compound  theory  work of separation [J/m²]  shortest distance across [Å]  interface dipole [eV]
tetragonal BiOBr(001)/tetragonal Bi2OS2(001) interface  r²SCAN+rVV10  0.349  3.45  -0.0445